Computed values

compound	space group	method	bulk modulus [GPa]
Ca₃Zn₂Al₄	No. 12	r²SCAN	52
LuCuB₅O₁₀	No. 72	r²SCAN	139
Ba₃Sn₂Sb₂	No. 12	r2SCAN+rVV10	35
HoHg₃	No. 194	r²SCAN	72
CaMg₄Ag	No. 51	r²SCAN	39
La₂Pd₄AgZn₃	No. 115	r²SCAN	99
TaWIr₂	No. 51	r²SCAN	322
NaEuCr₂O₈	No. 119	r²SCAN	72
Na4Cd2Si3O10	C2/c	r²SCAN	77
C12H11NO2S	P-1	r2SCAN+rVV10	11
C₁₂H₂₂N₂O₂S₂	No. 2	r2SCAN+rVV10	14
W₂B₃	No. 44	r²SCAN	342